Calculations on gaseous WI5 (name: tungsten pentaiodide) with r2SCAN-D4//ωB97X-D3(BJ) (remark: not checked against measurements; this method's vertical and adiabatic electronic energies are in an impossible order, so at least one is poor; probably a little low, as the bonds to iodine come out too short) yield an anion VDE of 3.21 eV.
Calculations on gaseous CoCp(thf) (name: (cyclopentadienyl)(tetrahydrofuran)cobalt) with ωB97M-V//ωB97X-D3(BJ) (remark: not checked against measurements; the ion is at best metastable) yield a VDE (fragmented anion, loosely held together) of 1.06 eV.